First-principles data

The reaction Ru(dmbd)(CO)3 → Ru(dmbd)(CO)2* + CO (Ru(dmbd)(CO)3 = tricarbonyl(2,3-dimethylbutadiene)ruthenium) on bare amorphous HfO2 (1.19 nm² cell) was studied in ωB97M-V//r2SCAN+rVV10 (remark: not checked against measurements; one patch of a glass that a learned potential made), where its E(adsorbed products) − E(separated reactants) equals -0.42 eV, its ΔE_rxn (separated reactants → separated products) equals -0.48 eV and its energy cost of desorbing the volatile by-product equals -0.06 eV. The reaction [C6H6N]* + Cu(hfac)2 → hfac* + [C6H6N]Cu(hfac) (Cu(hfac)2 = bis(hexafluoroacetylacetonato)copper) at a full inhibitor layer of aniline (bound by aniline → C6H6N* + ½ H2; 5.4 per nm²), less one molecule per cell, on bare copper(111) (slab cell with a surface area of 1.48 nm²) was studied in rev-vdW-DF2//r2SCAN+rVV10 (remark: not checked against measurements; a product has no bond to the surface, and might desorb; a surface atom is drawn up, over an unknown barrier), where its ΔE_rxn (separated reactants → separated products) equals 2.12 eV.